DFT (r2SCAN) gives Ba2NF (R-3m) (+2.4% biaxial strain in the (0001) plane, other dimensions held) (remark: doubtful) an average high-frequency dielectric constant of 4.767 and a mean long-wavelength refractive index of 2.183.

HSE06@PBE gives GaAl2P3 (No. 156) (+3% axial strain in the [0001] direction) a calculated lowest direct band-gap energy E_dir of 2.942 eV.